DFT results

1. Y<sub>4</sub>SiTeS<sub>2</sub> in P2/m, no. 10: HSE06 computed electronic band gap 0.00 eV
2. C<sub>10</sub>H<sub>10</sub>Cl<sub>2</sub> in P2<sub>1</sub>, no. 4: r²SCAN+rVV10 d<sub>NN</sub>(C–H) 1.08 Å, d<sub>NN</sub>(C–C) 1.38 Å, d<sub>NN</sub>(C–Cl) 1.83 Å
3. V<sub>2</sub>O<sub>3</sub> (vanadium oxide) in P1, no. 1: r²SCAN+U shifted to the HSE06 gap E<sub>onset</sub> (direct absorption, α = 1/μm) 3.00 eV, computed offset of the absorption onset above the band gap 0.08 eV, E<sub>onset</sub> (direct absorption, α = 10/μm) 3.63 eV, optical absorption coefficient for vertical transitions at a wavelength of 589 nm 0.00 per μm, ideal solar cell efficiency for a 0.5 μm thick absorber with direct absorption only 4.6 %
4. Ba-Bi compound BaBi in C2/m, no. 12: r²SCAN+rVV10 interband ε<sub>2</sub> at 3 eV 14, interband ε<sub>2</sub> at 5 eV 5.9